First-principles data

VMo2CrN4 (P-6m2, No. 187), Nb-on-Mo substitution (Nb_Mo), 1 in every 8 substituted by r²SCAN → length of lattice vector a 2.772 Å, cell parameter along the c axis 10.98 Å, avg. dopant–NN distance (6 neighbors) 2.198 Å, relative change in volume per atom 0.582 %